| Formula | System | Method | Remark | Result |
|---|---|---|---|---|
| free pair of neutral argon and strontium atoms | lowest-energy electronic solution found, classical scattering integral over the repulsive part of the pair potential, energy as ECM | scalar-relativistic CCSD(T) | not checked against measurements; less sure, as one determinant describes the pair poorly | σm at 100 eV 4.56 Å²; σm at 300 eV 2.57 Å²; σm at 1000 eV 1.21 Å² |
| an isolated pair of neutral Rh and Pb atoms | lowest electronic state found, classical scattering by the repulsive part of the potential, by centre-of-mass energy | scalar-relativistic Hartree-Fock | not checked against measurements | σm at 100 eV 5.82 Å²; σm at 300 eV 3.76 Å²; σm at 1000 eV 2.15 Å²; σm at 3000 eV 1.21 Å² |
| an isolated pair of neutral Cu and Cd atoms | lowest electronic state found, classical scattering by the repulsive part of the potential, by centre-of-mass energy | scalar-relativistic LDA | not checked against measurements | σm at 100 eV 4.32 Å²; σm at 300 eV 2.73 Å²; σm at 1000 eV 1.47 Å²; σm at 3000 eV 0.794 Å² |
| isolated Kr⁰–Kr⁰ atom pair | lowest-energy electronic solution found, classical scattering integral over the repulsive part of the pair potential, energy as ECM | scalar-relativistic CCSD(T) | the same calculation in r2SCAN missed its lab check on noble gases' repulsion below 80 eV | σm at 100 eV 5.18 Å²; σm at 300 eV 2.96 Å²; σm at 1000 eV 1.51 Å² |
| an isolated pair of neutral Ag and Pb atoms | lowest electronic state found, classical scattering by the repulsive part of the potential, by centre-of-mass energy | scalar-relativistic LDA | not checked against measurements | σm at 100 eV 5.75 Å²; σm at 300 eV 3.81 Å²; σm at 1000 eV 2.20 Å²; σm at 3000 eV 1.24 Å² |
| free pair of neutral fluorine and mercury atoms | lowest-energy electronic solution found, classical scattering integral over the repulsive part of the pair potential, energy as ECM | scalar-relativistic ωB97M-V | not checked against measurements | σm at 100 eV 3.37 Å²; σm at 300 eV 2.05 Å²; σm at 1000 eV 1.06 Å²; σm at 3000 eV 0.519 Å² |
| free pair of neutral bromine and molybdenum atoms | lowest-energy electronic solution found, classical scattering integral over the repulsive part of the pair potential, energy as ECM | scalar-relativistic LDA | not checked against measurements | σm at 100 eV 4.65 Å²; σm at 300 eV 2.93 Å²; σm at 1000 eV 1.56 Å²; σm at 3000 eV 0.826 Å² |
| free pair of neutral potassium and hafnium atoms | lowest-energy electronic solution found, classical scattering integral over the repulsive part of the pair potential, energy as ECM | scalar-relativistic LDA | not checked against measurements | σm at 100 eV 4.27 Å²; σm at 300 eV 2.60 Å²; σm at 1000 eV 1.40 Å²; σm at 3000 eV 0.728 Å² |
| an isolated pair of neutral Ge and Zr atoms | lowest electronic state found, classical scattering by the repulsive part of the potential, by centre-of-mass energy | scalar-relativistic LDA | not checked against measurements | σm at 100 eV 4.33 Å²; σm at 300 eV 2.67 Å²; σm at 1000 eV 1.44 Å²; σm at 3000 eV 0.772 Å² |
| free pair of neutral phosphorus and bismuth atoms | lowest-energy electronic solution found, classical scattering integral over the repulsive part of the pair potential, energy as ECM | scalar-relativistic ωB97M-V | not checked against measurements | σm at 100 eV 4.51 Å²; σm at 300 eV 2.75 Å²; σm at 1000 eV 1.46 Å²; σm at 3000 eV 0.735 Å² |
| free pair of neutral aluminum and arsenic atoms | lowest-energy electronic solution found, classical scattering integral over the repulsive part of the pair potential, energy as ECM | scalar-relativistic Hartree-Fock | not checked against measurements | σm at 100 eV 3.22 Å²; σm at 300 eV 1.84 Å²; σm at 1000 eV 0.930 Å²; σm at 3000 eV 0.426 Å² |
| free pair of neutral neon and magnesium atoms | lowest-energy electronic solution found, classical scattering integral over the repulsive part of the pair potential, energy as ECM | scalar-relativistic MP2 | not checked against measurements | σm at 100 eV 2.27 Å²; σm at 300 eV 1.16 Å²; σm at 1000 eV 0.465 Å²; σm at 3000 eV 0.185 Å² |
| an isolated pair of neutral He and Ag atoms | lowest electronic state found, classical scattering by the repulsive part of the potential, by centre-of-mass energy | scalar-relativistic MP2 | not checked against measurements | σm at 100 eV 1.57 Å²; σm at 300 eV 0.803 Å²; σm at 1000 eV 0.341 Å²; σm at 3000 eV 0.124 Å² |
| free pair of neutral sulfur and palladium atoms | lowest-energy electronic solution found, classical scattering integral over the repulsive part of the pair potential, energy as ECM | scalar-relativistic LDA | not checked against measurements | σm at 100 eV 3.61 Å²; σm at 300 eV 2.31 Å²; σm at 1000 eV 1.22 Å²; σm at 3000 eV 0.594 Å² |
| an isolated pair of neutral V and Cu atoms | lowest electronic state found, classical scattering by the repulsive part of the potential, by centre-of-mass energy | scalar-relativistic PBE0 | not checked against measurements | σm at 100 eV 3.19 Å²; σm at 300 eV 1.94 Å²; σm at 1000 eV 1.04 Å²; σm at 3000 eV 0.542 Å² |
| free pair of neutral molybdenum and barium atoms | lowest-energy electronic solution found, classical scattering integral over the repulsive part of the pair potential, energy as ECM | scalar-relativistic ωB97M-V | not checked against measurements | σm at 100 eV 5.50 Å²; σm at 300 eV 3.54 Å²; σm at 1000 eV 1.96 Å²; σm at 3000 eV 1.06 Å² |
| an isolated pair of neutral As atoms | lowest electronic state found, classical scattering by the repulsive part of the potential, by centre-of-mass energy | scalar-relativistic Hartree-Fock | not checked against measurements | σm at 100 eV 3.98 Å²; σm at 300 eV 2.45 Å²; σm at 1000 eV 1.37 Å²; σm at 3000 eV 0.711 Å² |
| free pair of neutral chlorine and lutetium atoms | lowest-energy electronic solution found, classical scattering integral over the repulsive part of the pair potential, energy as ECM | scalar-relativistic r2SCAN | not checked against measurements | σm at 100 eV 4.12 Å²; σm at 300 eV 2.52 Å²; σm at 1000 eV 1.33 Å²; σm at 3000 eV 0.688 Å² |
| an isolated pair of neutral He and Re atoms | lowest electronic state found, classical scattering by the repulsive part of the potential, by centre-of-mass energy | scalar-relativistic LDA | not checked against measurements | σm at 100 eV 1.69 Å²; σm at 300 eV 0.902 Å²; σm at 1000 eV 0.392 Å²; σm at 3000 eV 0.157 Å² |
| free pair of neutral lithium and boron atoms | lowest-energy electronic solution found, classical scattering integral over the repulsive part of the pair potential, energy as ECM | scalar-relativistic ωB97M-V | not checked against measurements | σm at 100 eV 0.727 Å²; σm at 300 eV 0.302 Å²; σm at 1000 eV 0.0865 Å²; σm at 3000 eV 0.0208 Å² |
| free pair of neutral silver and iodine atoms | lowest-energy electronic solution found, classical scattering integral over the repulsive part of the pair potential, energy as ECM | scalar-relativistic CCSD(T) | not checked against measurements | σm at 100 eV 5.38 Å² |
| free pair of neutral aluminum and tellurium atoms | lowest-energy electronic solution found, classical scattering integral over the repulsive part of the pair potential, energy as ECM | scalar-relativistic LDA | not checked against measurements | σm at 100 eV 3.95 Å²; σm at 300 eV 2.35 Å²; σm at 1000 eV 1.21 Å²; σm at 3000 eV 0.569 Å² |
| free pair of neutral boron and zirconium atoms | lowest-energy electronic solution found, classical scattering integral over the repulsive part of the pair potential, energy as ECM | scalar-relativistic LDA | not checked against measurements | σm at 100 eV 2.35 Å²; σm at 300 eV 1.33 Å²; σm at 1000 eV 0.599 Å²; σm at 3000 eV 0.251 Å² |
| free pair of neutral nitrogen and tin atoms | lowest-energy electronic solution found, classical scattering integral over the repulsive part of the pair potential, energy as ECM | scalar-relativistic r2SCAN | not checked against measurements | σm at 100 eV 2.93 Å²; σm at 300 eV 1.69 Å²; σm at 1000 eV 0.829 Å²; σm at 3000 eV 0.369 Å² |